DFT results

At the HSE06 level, Ag<sub>2</sub>ZnSiSe<sub>2</sub>S<sub>2</sub> [C2] shows a theoretical least direct gap of 1.99 eV.
At the PBEsol level, GeS<sub>2</sub> [I-42d] (temperature: 300) shows a lattice thermal conductivity in its best direction at 300 K by the Boltzmann equation in PBEsol of 5.98 W/(m K), a mean lattice thermal conductivity with one isotope of each element at 300 K by the Boltzmann equation in PBEsol of 4.95 W/(m K), a share of the heat-carrying phonons' scattering that is by four-phonon collisions at 300 K by the Boltzmann equation in PBEsol of 15.9 %, a free path beyond which half of the heat is carried at 300 K by the Boltzmann equation in PBEsol of 25.6 nm, a lattice thermal conductivity along a at 300 K by the Boltzmann equation in PBEsol of 4.26 W/(m K) and a lattice thermal conductivity along b at 300 K by the Boltzmann equation in PBEsol of 4.26 W/(m K).
According to r2SCAN, Nb6SiC3 [P21/m] has a volume of 13.8 Å³/atom.
According to r2SCAN, Al<sub>6</sub>C<sub>3</sub>N<sub>2</sub> [R-3m] has a shear modulus of 120 GPa and a Young's modulus of 294 GPa.
At the r2SCAN+rVV10 level, Na2USe3 [C2/m, monoclinic] shows a theoretical band gap of 0.00 eV.
According to Boltzmann equation in the hybrid HSE06, CeNi(BO<sub>3</sub>)<sub>2</sub> [R-3] has a share of the lattice thermal conductivity that is tunnelling between modes at 300 K by the Boltzmann equation in HSE06 of 6.22 % and a mean width of the phonons, as a share of their frequency, in HSE06 at 300 K of 2.3 %.
According to phonons at Γ and the response to a field (r2SCAN), AgZn<sub>2</sub>InTe<sub>4</sub> [I-42m] has a static permittivity, as AMSET was given it of 11.4 and a polar phonon's effective energy of 22 meV.
According to HSE06, Ag2MgSiS4 [Pc] has a theoretical least direct gap of 3.30 eV.